Computed values

1. GeTiO3 in #148: GGA-PBEsol (remark: without LO-TO splitting) maximum zone-center phonon frequency (no LO-TO splitting) 676 1/cm
2. La3P2Se in #71: HSE06 K_0 77 GPa
3. SnAlO3 in #162: DD-PBE0+SOC calculated minimum direct band gap 4.299 eV
4. CdSnAsSb in R3m, +4.5% uniaxial strain along [0001]: BLYP DOS within ~0.2 eV of E_F 0.104 states/eV per atom, strain energy 9.342 meV/atom, axial stress under uniaxial loading (tensile positive) 1.721 GPa
5. TiCu3 in P4/mmm: GGA-PBEsol single-crystal elastic constant C13 145.3 GPa, single-crystal elastic constant C33 191.7 GPa, single-crystal elastic constant C44 100.2 GPa, free-carrier plasma energy averaged over all directions 5.885 eV, ab-plane unscreened plasma frequency 6.268 eV, bare c-axis plasma frequency ω_p,c 5.032 eV
6. MoZr3 in #71: GGA-PBEsol average volume per atom 20.2 A^3/atom
7. AuAg2Y2Sr in #107: r²SCAN DOS within ~0.4 eV of E_F 0.645 states/eV per atom, highest Gamma-point phonon wavenumber of the calculated cell 156.0 1/cm
8. Hf2S (dihafnium sulfide) in #194, -1.2% biaxial strain in the (10-10) plane: GGA-PBEsol (remark: doubtful) DOS within ~0.2 eV of E_F 0.416 states/eV per atom
9. Bi4Ga4CdSe in #160: M08-SO (remark: doubtful: the k-points may have missed a band edge, or a crossing of bands) calculated E_g 0.99 eV
10. Ni2CuAl3 in Cmmm: LDA DOS within ~0.2 eV of E_F 0.262 states/eV per atom
11. K2CsAsO4 in #121: r²SCAN lowest q = 0 optical phonon frequency ν_opt (minus sign if imaginary) 51.39 1/cm, mean high-frequency relative permittivity 2.546, polarization-averaged long-wavelength refractive index 1.596, optical anisotropy Δn (n_e − n_o) 0.000
12. Zr2Lu2Se7 in #227: r²SCAN electron effective mass m* 0.31 m0
13. CuPN2 in I-42d: HSE06 calculated E_g 3.31 eV
14. Lu3InC2F4 in Cm: optB88-vdW (remark: doubtful) hole conductivity effective mass (directional harmonic mean) 0.680 m0
15. PtLi2Sb in #216: WC formation energy -0.68 eV atom⁻¹
16. Zn2PtSr in #160: PET-OMat-S (machine-learned potential) average volume per atom 23.0 A^3/atom